Simulation summary

Compound  System  Theory  Remark  Result
initially bare Ge(100), with buckled dimers (p(2×2)), after adsorbing 12.5 Cl per nm²  1.28 nm² cell  r²SCAN+rVV10  a rebuilt layer, which a real surface needn't reach; this method missed its lab check on level shifts  E_v of the slab relative to E_vac -6.70 eV; absolute conduction band edge energy of the slab (vacuum scale) -5.26 eV
(100) silicon with a 2×1 dimer reconstruction and every dimer atom singly F-terminated  etch step (*Si)2(*SiF)SnF + HF(g) → (*Si)2SnF2 + *SiHF (HF breaking the Sn-Si dimer bond; Sn in place of the reacting Si atom), simulation cell of 1.18 nm²  r²SCAN+rVV10  its k-points omit Γ, so the gap may be too wide  slab HOMO energy vs. vacuum before the reaction step -6.86 eV; lowest unoccupied orbital energy of the initial slab on the absolute vacuum scale -5.47 eV
hydroxylated α-cristobalite SiO2(101) (4.9 single silanols/nm²) after adsorption of 2.5 HF/nm²  surface area of 1.63 nm² per cell  HSE06//r²SCAN+rVV10  -  E_v of the slab relative to E_vac -9.38 eV; absolute conduction band edge energy of the slab (vacuum scale) -1.63 eV
β-Si3N4(0001) surface with 6.0 NH2/nm² and 6.0 NH/nm²  reaction N-SiH(NMe2)2* + NH2 → N-Si(NMe2)2* + NH3 (hydrogen abstraction by a radical; following N-H* + SiH(NMe2)3 → N-SiH(NMe2)2* + HNMe2; the grafted Si is bonded to one NH of the surface), in-plane supercell area of 1.50 nm²  r²SCAN+rVV10  -  slab HOMO energy vs. vacuum before reaction -4.39 eV; position of the initial slab's lowest empty electronic state relative to E_vac -0.66 eV; vacuum-aligned highest occupied eigenvalue of the slab in the final state without any gas-phase product -3.88 eV; lowest unoccupied orbital energy of the slab on the vacuum scale after the step, once any gaseous product has left -1.79 eV
amorphous Al2O3 with 7.2 OH per nm²  inhibitor layer of (diethylamino)trimethylsilane (bound by SiMe3(NEt2) + H* → SiC3H9* + C4H11N), 1.11 nm² cell, 0.9 molecules per nm²  r²SCAN+rVV10  one patch of a glass that a learned potential made; the slab has a lower form; this layer may not form  slab highest occupied molecular orbital (HOMO) energy, E − E_vac -6.45 eV; lowest unoccupied state of the slab, referenced to vacuum -2.24 eV
HF-exposed a-HfO2 (initially 6.7 OH/nm²), HF uptake 1.7 nm⁻²  surface area of 1.20 nm² per cell  r²SCAN+rVV10  a rebuilt layer, which a real surface needn't reach; one patch of a glass that a learned potential made  E_v of the slab relative to E_vac -6.18 eV; absolute conduction band edge energy of the slab (vacuum scale) -1.75 eV
initially unpassivated, dimerized diamond (100) in the symmetric (2×1) structure, after adsorbing 2.0 hydrogen atoms per nm²  surface area of 1.01 nm² per cell  r²SCAN+rVV10  r2SCAN+rVV10's magnetism here may be an artefact; this method missed its lab check on level shifts  E_v of the slab relative to E_vac -5.66 eV; absolute conduction band edge energy of the slab (vacuum scale) -3.81 eV
(001)-oriented silicon strained +1.5% in plane, with its 2×1 surface capped by hydrogen  neutral Sn atom on Si's site, in-plane supercell area of 2.44 nm²  r²SCAN+rVV10  its k-points omit Γ, so the gap may be too wide  highest occupied level of the slab (with Sn in the sixth atomic layer, relative to vacuum) -5.00 eV; lowest unoccupied level of the slab (with Sn in the sixth atomic layer, relative to vacuum) -3.72 eV; highest occupied level of the slab (with Sn in the ninth atomic layer, relative to vacuum) -5.00 eV; lowest unoccupied level of the slab (with Sn in the ninth atomic layer, relative to vacuum) -3.73 eV
H-terminated 4H-SiC(0001) (one H per surface Si atom)  etch step (*C)3SiF + HF(g) + H2O(g) → (*C)2SiF2 + *CH + H2O(g) (HF breaking the Si-C back bond, with H2O as the proton's relay), simulation cell of 0.98 nm²  r²SCAN+rVV10  on the hexagonally stacked one of this polytype's two terraces  slab HOMO energy vs. vacuum before the reaction step -6.31 eV; lowest unoccupied orbital energy of the initial slab on the absolute vacuum scale -3.49 eV; vacuum-aligned highest occupied level of the product slab, free of gaseous products -6.38 eV; lowest unoccupied orbital energy ε_LUMO of the slab relative to E_vac (post-step, any volatile product removed) -3.60 eV
Si0.5Ge0.5(100)-(2×1), with one H on each dimer atom, after replacing 6.5 H per nm² by F  1.23 nm² cell  HSE06//r²SCAN+rVV10  a rebuilt layer, which a real surface needn't reach; one random arrangement of the alloy; r2SCAN+rVV10 missed its lab check on level shifts  E_v of the slab relative to E_vac -6.14 eV; absolute conduction band edge energy of the slab (vacuum scale) -5.31 eV
HCl-adsorbed bixbyite In2O3(111) (1.7 HCl/nm², initially bare)  surface area of 1.78 nm² per cell  HSE06//r²SCAN+rVV10  -  E_v of the slab relative to E_vac -7.17 eV; absolute conduction band edge energy of the slab (vacuum scale) -4.73 eV
hydroxyl-terminated anatase-phase TiO2(001) carrying 4.7 singly coordinated OH groups per nm², after 0.8 OH groups per nm² were each replaced by one F  surface area of 1.28 nm² per cell  r²SCAN+rVV10  -  E_v of the slab relative to E_vac -8.31 eV; absolute conduction band edge energy of the slab (vacuum scale) -5.46 eV
a-WO3 surface (4.1 OH nm⁻²) representing the native oxide of tungsten  full inhibitor layer of aniline (bound by aniline + OH* → C6H6N* + H2O), 1.46 nm² slab cell, inhibitor loading 2.7 molecules/nm²  r²SCAN+rVV10  one patch of a glass that a learned potential made; this layer may not form  slab highest occupied molecular orbital (HOMO) energy, E − E_vac -5.33 eV; lowest unoccupied state of the slab, referenced to vacuum -4.34 eV